DFT results

glassy InGaZnO₄, Ga atom (bonded to 4 O; 3.42 Å from the defect) at an O vacancy (charge 0; the missing O was bonded to 3 In and 1 Ga; nearest metals Ga at 1.4 Å, In at 1.9 Å, In at 2.2 Å, In at 2.6 Å and Ga at 3.4 Å) by r2SCAN meta-GGA (remark: not checked against measurements; a learned potential made the glass; with the core hole its sign may differ) => initial-state Ga 1s binding-energy shift (relative to its element's mean in the defect-free film) -0.15 eV, initial-state Ga 1s binding-energy shift (relative to the same atom without the defect) -0.23 eV